First-principles data

crystal, space group, method, density of states at the Fermi level with spin-orbit coupling [per eV per atom]
PbTaSe2 (lead tantalum selenide), #187, DFT (r2SCAN), 0.43
intermetallic Ir3AuZn4, #139, DFT (r2SCAN), 0.38